DFT results

We ran r²SCAN on r²SCAN+rVV10 geometries on a C atom (bonded to H and 2 C) of intact adsorbed hexafluoroacetylacetone (enol) on fluorinated monoclinic HfO2(001), with 7.6 bridging F per nm² (coverage 0.95 per nm²) (remark: one of several forms of this termination; the surface is metastable, as it has a lower form; at best metastable, as a reacted form is lower) and found that its ground-state Bader charge of C is 0.16 e, its Bader charge of C with the core hole (hole charge included) is -1.19 e and its adsorbate Bader electron gain in the core-hole state (overstates charge transfer) is 0.21.
We ran r²SCAN on r²SCAN+rVV10 geometries on a C atom (bonded to 3 H and Al; C-Al 1.98 Å; one of 2 alike) of intact adsorbed Al2Me6 on α-Al2O3 (0001) (hydroxylated, bridging OH: 15.3 nm⁻²) (coverage = 0.73/nm2) (remark: partly dissociated, with a bond stretched by over 18%) and found that its ground-state Bader charge of C is -0.69 e, its Bader charge of C with the core hole (hole charge included) is -1.35 e, its adsorbate Bader electron gain in the core-hole state (overstates charge transfer) is 0.08 and its initial-state C 1s CLS range over like atoms (max − min) is 0.22 eV.
We ran r²SCAN on r²SCAN+rVV10 geometries on a C atom (bonded to 3 H and N; one of 2 alike) of intact adsorbed SiH3(NMe2) on Ir(111), with a quarter layer of O in fcc hollows (2×2) (coverage 0.98 per nm²) (remark: at best metastable, as a reacted form is lower) and found that its ground-state Bader charge of C is 0.24 e, its Bader charge of C with the core hole (hole charge included) is -0.83 e and its adsorbate Bader electron gain in the core-hole state (overstates charge transfer) is 0.35.
When a C atom (in a molecule with no bond to the surface; bonded to 3 H and C) of intact adsorbed HexSH on Ru(0001) with 1 ML of H in fcc sites (coverage = 0.99/nm2) is calculated with r²SCAN on r²SCAN+rVV10 geometries, the ground-state Bader charge of C is 0.04 e.
We ran r²SCAN on r²SCAN+rVV10 geometries on a C atom (in CH3In; bonded to 3 H and In) of the adsorbed product of the step InMe2* → InMe* + Me* (earlier: InMe3 dissociates at its bond to Me) on bare Ge(100) in the p(2×2) buckled-dimer reconstruction (coverage = 0.78/nm2) (remark: the product may have lower forms) and found that its ground-state Bader charge of C is -0.39 e, its Bader charge of C with the core hole (hole charge included) is -1.19 e and its adsorbate Bader electron gain in the core-hole state (overstates charge transfer) is 0.47.
We ran r²SCAN on r²SCAN+rVV10 geometries on a C atom (in C2H6Ga; bonded to 3 H and Ga; one of 2 alike) of the adsorbed product of the step Si-H* + GaMe3 → Si-GaMe2* + CH4 on H-terminated Si0.5Ge0.5(100)-(2×1) (one H per dimer atom) (coverage = 0.82/nm2) (remark: one random arrangement of the alloy; the product may have lower forms) and found that its ground-state Bader charge of C is -0.41 e, its Bader charge of C with the core hole (hole charge included) is -1.24 e and its adsorbate Bader electron gain in the core-hole state (overstates charge transfer) is 0.36.
When an As atom occupying a Si lattice site neighboring a Ga atom occupying a Si lattice site (AsSi–GaSi) in 4H-SiC (4H polytype, charge state 0, first Si site: 4 C neighbours at 1.88–1.89 Å, second Si site: 4 C neighbours at 1.89–1.90 Å) is calculated with DFT-r2SCAN, the Bader partial charge q on one carbon atom lying 1.2 Å from the defect center is -2.06 e, the average Bader charge of 2 C atoms 2.5 Å from the defect center (lower-valued of 2 types at that distance) is -2.56 e, the C Bader charge averaged over 2 atoms of the type with the higher signed value among 2 types 2.5 Å from the defect center is -2.28 e, the Bader partial charge q on one silicon atom lying 2.7 Å from the defect center is 2.78 e, the Bader partial charge q on one carbon atom lying 3.3 Å from the defect center is -2.29 e and the Bader partial charge q on one carbon atom lying 3.4 Å from the defect center is -2.55 e.
We ran r²SCAN on r²SCAN+rVV10 geometries on a C atom (in a molecule with no bond to the surface; bonded to 4 C) of intact adsorbed tBuCOOH on (0001) face of beta-Si3N4 bearing 6.0 NH2 and 6.0 NH species per square nanometre (coverage = 0.67/nm2) and found that its ground-state Bader charge of C is 0.09 e, its Bader charge of C with the core hole (hole charge included) is -1.01 e and its adsorbate Bader electron gain in the core-hole state (overstates charge transfer) is 0.07.
When a C atom occupying an O lattice site neighboring a La atom occupying a Zr lattice site (CO–LaZr) in monoclinic ZrO2 in P2_1/c (charge -1, on the O site with 4 Zr at 2.15 to 2.27 Å, atom: C with 1 O at 1.54 Å, 3 Zr at 2.10 to 2.37 Å and 1 La at 2.48 Å, part of the defect) is calculated with DFT-r2SCAN, the ground-state Bader charge of C is -0.98 e.
We ran r²SCAN on r²SCAN+rVV10 geometries on a C atom (bonded to H and 2 C, and to 2 Ta of the surface; C-C 1.50 Å, C-surface Ta 2.37 to 2.45 Å) of intact adsorbed pyridine on bare Ta(110) (coverage 0.81 per nm²) and found that its ground-state Bader charge of C is -0.37 e, its Bader charge of C with the core hole (hole charge included) is -1.20 e and its adsorbate Bader electron gain in the core-hole state (overstates charge transfer) is 0.77.
We ran r²SCAN on r²SCAN+rVV10 geometries on a C atom (in C12H29N3Ta; bonded to 3 H and C; one of 7 alike) of the adsorbed product of the step Ta(NtBu)(NEt2)3 → Ta(NtBu)(NEt2)2* + NEt2* on bare TiN(100) (coverage 0.86 per nm²) (remark: the product may have lower forms) and found that its ground-state Bader charge of C is 0.00 e and its initial-state C 1s CLS range over like atoms (max − min) is 0.36 eV.
We ran r²SCAN on r²SCAN+rVV10 geometries on a C atom (in a molecule with no bond to the surface; bonded to 3 H and C; C-C 1.51 Å; one of 3 alike) of intact adsorbed Zr(NEtMe)4 on (101) face of alpha-cristobalite SiO2 carrying 4.9 hydroxyls per square nanometre as single silanols (coverage = 0.61/nm2) (remark: at best metastable, as a reacted form is lower) and found that its ground-state Bader charge of C is 0.02 e, its Bader charge of C with the core hole (hole charge included) is -1.09 e, its adsorbate Bader electron gain in the core-hole state (overstates charge transfer) is 0.06 and its initial-state C 1s CLS range over like atoms (max − min) is 0.22 eV.
We ran r²SCAN on r²SCAN+rVV10 geometries on a C atom (in C9H24N3Ti; bonded to 3 H and N; C-N 1.44 Å) of reacted Ti(NEtMe)4 (split into C9H24N3Ti (on Si and Ti) and C3H8N (on Ti)) on clean C54-TiSi2(001) (coverage = 0.64/nm2) (remark: the thin slab distorts; the surface is metastable, as it has a lower form; other products may be lower) and found that its ground-state Bader charge of C is 0.34 e, its Bader charge of C with the core hole (hole charge included) is -0.78 e and its adsorbate Bader electron gain in the core-hole state (overstates charge transfer) is 0.56.
We ran r²SCAN on r²SCAN+rVV10 geometries on a C atom (bonded to O and 2 C; one of 2 alike) of intact adsorbed Ru(acac)3 on bare Mo(110) (coverage 0.65 per nm²) (remark: partly dissociated, with a bond stretched by over 18%; at best metastable, as a reacted form is lower; a charge-transfer final state, so the main line may lie higher) and found that its Bader charge of C with the core hole (hole charge included) is -0.42 e and its adsorbate Bader electron gain in the core-hole state (overstates charge transfer) is 0.99.
When a C atom (in C4F3; bonded to F and C, and to N of the surface) of reacted hexafluorobutadiene (split into 3 × F (on Al) and C4F3 (on Al and N)) on clean AlN(10-10) (coverage = 1.08/nm2) is calculated with r²SCAN on r²SCAN+rVV10 geometries (remark: other products may be lower; less sure, as electrons probably drifted into a level that the hole pulls down), the Bader charge of C with the core hole (hole charge included) is 0.26 e and the adsorbate Bader electron gain in the core-hole state (overstates charge transfer) is 1.31.
When a C atom (bonded to 3 H and O; one of 3 alike) of intact adsorbed Si(nPr)(OMe)3 on hydroxylated anatase TiO2(001) surface (4.7 terminal OH/nm²) (coverage = 0.78/nm2) is calculated with r²SCAN on r²SCAN+rVV10 geometries (remark: the real surface's full reconstruction is left out), the ground-state Bader charge of C is 0.49 e, the Bader charge of C with the core hole (hole charge included) is -0.58 e, the adsorbate Bader electron gain in the core-hole state (overstates charge transfer) is 0.13 and the initial-state C 1s CLS range over like atoms (max − min) is 0.47 eV.